Simulation summary

gas-phase reaction SiCl(CH3)3 + SiH(OSiH3)3 → SiH(CH3)3 + SiCl(OSiH3)3, second reactant: a molecular model of a hydride; surface modeled: silica by ωB97M-V//ωB97X-D3(BJ) → Eckart tunneling coefficient of the highest-lying transition state at 100 °C 1, Eckart tunneling coefficient of the highest-lying transition state at 200 °C 1, Eckart tunneling coefficient of the highest-lying transition state at 300 °C 1, Eckart tunneling coefficient of the highest-lying transition state at 400 °C 1
a-InGaZnO$_4$, Ga atom (bonded to 5 O; 3.51 Å from the defect) at an O vacancy holding two H (charge 0; as two H on metals; the missing O was bonded to 3 In and 1 Zn; nearest metals In at 2.1 Å, In at 2.3 Å, Zn at 2.3 Å, In at 2.4 Å and Zn at 2.9 Å) by r2SCAN (remark: such values missed their lab check; a learned potential made the glass; includes a lasting rearrangement of the glass) → NQCC C_Q for Ga-71 -19.2 MHz, EFG asymmetry parameter η 0.27
an isolated pair of neutral Cu and Bi atoms, lowest electronic state found, spin-unrestricted by scalar-relativistic r²SCAN → mean-square total spin ⟨S²⟩ at a distance of 0.35 Å 3.03, mean-square total spin ⟨S²⟩ at a distance of 0.4 Å 3.02, mean-square total spin ⟨S²⟩ at a distance of 0.45 Å 0.00, mean-square total spin ⟨S²⟩ at a distance of 0.5 Å 0.00, mean-square total spin ⟨S²⟩ at a distance of 0.6 Å 0.00, mean-square total spin ⟨S²⟩ at a distance of 0.7 Å 0.00
w-AlN:La with La at 4.17% of cation sites, zero stress, single Al$_{46}$La$_2$N$_{48}$ SQS, homogeneous polarization switching via the nonpolar h-BN-like phase by LDA (remark: the same calculation in r2SCAN+rVV10 missed its lab check; real films switch at far lower fields) → ideal coercive field from the steepest point of the switching energy profile, forward 29.0 MV/cm, intrinsic coercive field from max. dE/dP along the path, backward switching 28.9 MV/cm
cyclo-C(CHCH)CH(O)CHCHCHCH_ads at the Ru(10$\bar{1}$5) surface by RPBE//rev-vdW-DF2 (remark: the same calculation in rev-vdW-DF2 missed its lab check) → E$_f$ [CH$_4$(g)/H$_2$O(g)/H$_2$(g) reference] 9.93 eV
tantalum adatom on aluminum (111) by transition-state theory on PBEsol (remark: the same calculation in r2SCAN+rVV10 missed its lab check on barriers; the search for paths was incomplete; a saddle lies slightly off the traced path; the prefactor is assumed, and may be tenfold off) → hopping rate per path in the easiest direction at 25 °C 1.4e+11 s⁻¹, hopping rate per path in the easiest direction at 100 °C 3.7e+11 s⁻¹
beta-Si3N4 [P63/m], Au on Si's site, charge -2, spin 1/2, about C1 symmetry, nucleus: N with 3 Si at 1.72 to 1.75 Å, 4.65 Å from the atom with the most spin by PBEsol on HSE06 geometries → ¹⁴N Fermi contact hyperfine constant 5.01 MHz, ¹⁴N dipolar HFCC A$_{dip}$ (A∥ = A$_{iso}$ + 2A_dip) 1.33 MHz, quadrupolar coupling constant C$_Q$ for nitrogen-14 -2.09 MHz, spin density integrated over the atom's Voronoi cell 0.026 electrons
F⁻-mediated splitting of Si(OH)$_3$-SnH$_3$ (SiGeSn model cluster) at its Si–Sn bond under aqueous conditions, extra explicit waters: 3, etchant: 1 M, mechanism: associative by PBE0-D3(BJ)/SMD//B3LYP-D4 (remark: this method missed its lab check; the change with temperature is unreliable) → log10 k (Eyring, per bond, k in s⁻¹, 80 °C, 1 M etchant) 5.2
amorphous InGaZnO_x (In/Ga/Zn molar ratio 1/1/2), O atom (bonded to 2 In and 2 Zn; to 1 In and 2 Zn without the defect; 3.28 Å from the defect) at an O vacancy (charge +2; the missing O was bonded to 1 In, 1 Ga and 2 Zn; nearest metals Zn at 1.8 Å, In at 2.3 Å, Zn at 2.5 Å, Zn at 3.0 Å and Ga at 3.1 Å) by HSE06 on r²SCAN geometries (remark: such values missed their lab check; a learned potential made the glass; includes a lasting rearrangement of the glass) → nuclear quadrupole coupling constant C_Q of ¹⁷O 2.04 MHz
gaseous InMe2(StBu), name: (tert-butanethiolato)dimethylindium by PBE0-D3(BJ)//ωB97X-D3(BJ) (remark: not checked against measurements) → vertical ionisation energy (VIE) 8.25 eV, adiabatic ionisation potential (AIP) 7.69 eV, EA (adiabatic) 0.57 eV, negative-ion vertical detachment energy 1.39 eV
amorphous In-Zn oxide (In:Zn = 1:1), nearest metal to an H on metal at an O vacancy holding one H (charge +1) by LAK ΔSCF on r²SCAN geometries (remark: not checked against measurements; a learned potential made the glass; without the cell's charged background, about 0.2 eV higher per unit of positive charge; some sites include a lasting rearrangement of the glass) → mean shift in In 3d core-electron binding energy (ΔCEBE) across 6 sites where the atom is indium, measured from that element's average in the defect-free film 0.17 eV, min. ΔBE(In 3d) (6 In sites, vs. mean In BE of the defect-free film) -0.10 eV, In 3d core-level binding energy shift relative to the In average in the defect-free film (maximum over 6 sites where the atom is In) 0.65 eV, mean shift in Zn 2p core-electron binding energy (ΔCEBE) across 6 sites where the atom is zinc, measured from that element's average in the defect-free film 0.26 eV, min. ΔBE(Zn 2p) (6 Zn sites, vs. mean Zn BE of the defect-free film) 0.06 eV, Zn 2p core-level binding energy shift relative to the Zn average in the defect-free film (maximum over 6 sites where the atom is Zn) 0.43 eV
gas-phase reaction Mo(NtBu)2(NMe2)2 + NH3 → Mo(NtBu)2(NH2)(NMe2) + HNMe2 by ωB97M(2)//PBE0-D3(BJ) (remark: not checked against measurements) → ΔH$_{rxn}$ at 298 K 18.0 kJ/mol
single Ti atom on freestanding 1H-MoS$_2$ monolayer with two adjacent S column vacancies (four S atoms missing) by HSE06+rVV10 on r²SCAN+rVV10 geometries (remark: not checked against measurements; leaving the opening costs more) → activation energy for penetration of the sheet from the site where it lands 1.90 eV
near-interfacial nitrogen vacancy in the Si$_3$N$_4$/Si(001) system, 0.1 Å into the Si from interface 1, total charge +1, reaction: among the atoms of the N vacancy + H2, a step that breaks H-H and forms Si-H and Si-H by r²SCAN + transition-state theory with a kT/h prefactor (remark: one path at one site in one model; a more direct path may be much lower; not checked against measurements) → log10 k$_f$ (k$_f$ in s⁻¹, ZPE-corrected) at 125 °C 8.3, log10 k$_f$ (k$_f$ in s⁻¹, ZPE-corrected) at 400 °C 10.4, log10 of the backward rate constant in s⁻¹, including ZPE correction, at 125 °C -14.9, log10 of the backward rate constant in s⁻¹, including ZPE correction, at 400 °C -3.3
gaseous PH3⁺, doublet, cation of: phosphine by ωB97X-D3(BJ) → Hirshfeld charge of the phosphorus atom 0.63 e, q$_{Hirshfeld}$ per H atom 0.12 e, Hirshfeld spin on P 0.89, Hirshfeld spin density on each hydrogen atom 0.04
hydroxylated monoclinic ZrO$_2$ ($\bar{1}$11) surface with a bridging OH density of 4.5 nm⁻², acetylacetone (enol) adsorbed, in-plane cell area 1.33 nm², pressure of the gas 10 Pa by transition-state theory on ωB97M-V//r²SCAN+rVV10 (remark: not checked against measurements) → log10 of the equilibrium fractional coverage by the intact molecule at 250 °C, ignoring reactions -2.2